{"formula": "triclinic CoSnCl5F", "sg": "#1", "xc": "PBEsol", "volume [Å³ per atom]": 20.8}